Calculated properties

Calculations on rhombohedral Ag6AsPO8 (R3, No. 146) (ε_biax = -4.5% in the (10-10) plane) with r²SCAN (remark: doubtful: the cells may differ in a second way, such as a distortion that only some of them made, so their differences needn't come from the stated change) yield a directional harmonic mean hole mass ⟨1/mh*⟩⁻¹ of 3.316 m0.